| Formula | Space group | Theory | Result |
|---|---|---|---|
| HfAgZn$_{14}$ | Amm2, No. 38 | DFT (r2SCAN) | wavelength of the reflectance dip 620 nm; reflectivity at the dip 70 % |
| Li5AmO6 | C2/m | r2SCAN shifted to the HSE06 gap | refractive index at 29° from [001] at a wavelength of 589 nm 2.37; refractive index for 589 nm light polarised parallel to the b-axis 2.40; index of refraction at 589 nm along a principal axis tilted 11° from a 2.54 |
| Ag4Au4Sb | I4/mmm | DFT (r2SCAN) | 4d orbital population per Ag atom (occupied states) 9.9; centre of gravity of the occupied Ag 4d states with respect to the Fermi energy -4.79 eV; 5d orbital population per Au atom (occupied states) 9.8; centre of gravity of the occupied Au 5d states with respect to the Fermi energy -4.41 eV; 5s orbital population per Sb atom (occupied states) 1.8; centre of gravity of the occupied Sb 5s states with respect to the Fermi energy -9.52 eV |
| Cr$_{3}$BO$_{6}$ | Pnma, No. 62 | r2SCAN+U | average electron effective mass 23.00 m_0 |
| CrPaTe$_{4}$ | C2/m, No. 12 | r2SCAN+rVV10 | hole density-of-states effective mass 2.0 m_0; N$_{v}$ at 300 K 6.8e+19 cm^-3; E(VB) − E(VB−1) in the spin channel of the valence-band maximum 0.04 eV |
| ZrZnGe | Pnma, No. 62 | DFT (r2SCAN) | R(450 nm) 48 %; R(550 nm) 50 %; R(633 nm) 54 %; R(650 nm) 54 % |
| Sc$_{4}$HfAs$_{5}$ | Immm, No. 71 | DFT (r2SCAN) | R(450 nm) 41 %; R(550 nm) 42 %; R(633 nm) 39 %; R(650 nm) 38 % |
| Gd$_{3}$Ag$_{3}$Ge$_{2}$Si | P$\bar{6}$2m, No. 189 | DFT (r2SCAN) | EFG V$_{zz}$ (Ge) -8.22 ×10²¹ V/m²; Ge-site field-gradient asymmetry parameter 0.02; magnitude of the Ge quadrupole coupling constant 39.0 MHz; highest ν$_{NQR}$(Ge) 6.50 MHz; EFG V$_{zz}$ (Si) 1.96 ×10²¹ V/m²; Si-site field-gradient asymmetry parameter 0.05 |
| AuSbSe | Pmn21 | r2SCAN+rVV10 | 5d orbital population per Au atom (occupied states) 9.5; centre of gravity of the occupied Au 5d states with respect to the Fermi energy -5.10 eV; 5s orbital population per Sb atom (occupied states) 1.8; centre of gravity of the occupied Sb 5s states with respect to the Fermi energy -9.46 eV; 5p orbital population per Sb atom (occupied states) 3.0; centre of gravity of the occupied Sb 5p states with respect to the Fermi energy -3.86 eV |
| Al$_{2}$TeS$_{4}$ | I4/m, No. 87 | hybrid DFT (HSE06) | calculated direct gap E$_{g}$^dir 2.93 eV; calculated band gap including spin-orbit coupling 2.51 eV; calculated smallest direct gap including spin–orbit coupling (SOC) 2.81 eV |
| Ra$_{2}$MnAs$_{2}$ | Ibam, No. 72 | r2SCAN+rVV10 | modulus of the Mn atomic spin moment with SO coupling 4.07 μB |
| Ca$_{2}$Co$_{2}$SiC | Immm, No. 71 | DFT (r2SCAN) | real part of the dielectric constant at a wavelength of 633 nm 1.1; ε″(633 nm) 11 |
| RhZn$_{5}$ | Cmmm, No. 65 | DFT (r2SCAN) | DOS at the Fermi level 0.28 per eV per atom |
| Li$_{2}$ZrSnSe$_{4}$ | P2/m, No. 10 | DFT (r2SCAN) | resistivity × MFP, worst axis 411 ×10⁻¹⁶ Ω m² |
| Sr$_{6}$Ag$_{5}$ | Immm, No. 71 | DFT (r2SCAN) | real part of the dielectric constant at a wavelength of 633 nm -4.0; ε″(633 nm) 6.3 |
| AlH$_{5}$C$_{6}$OCl$_{2}$ | P$\bar{1}$, No. 2 | r2SCAN+rVV10 | average atomic basin volume of aluminum from Bader analysis 4.2 Å3; average atomic basin volume of hydrogen from Bader analysis 6.8 Å3; average atomic basin volume of carbon from Bader analysis 10.7 Å3; average atomic basin volume of oxygen from Bader analysis 14.7 Å3; average atomic basin volume of chlorine from Bader analysis 35.7 Å3 |